Simulation summary

* GaInO3, slab cut parallel to the (100) plane, about 13 Å thick (on the ordered crystal's own axes), with Al for the outermost In: DFT-PBEsol ionization potential (IP) 6.61 eV
* AlGaNP in P3m1, (11-20) slab, 5.2 Å film: DFT (LDA) ionization potential (IP) 5.54 eV
* ordered Zr0.25Ti0.75O2 in Cmmm, (100) slab, 9.7 Å film: revPBE ionization potential (IP) 7.12 eV
* Ge2SiN4 in P21/m, (010) slab, 7.6 Å film: DFT-PBE ionization potential (IP) 5.86 eV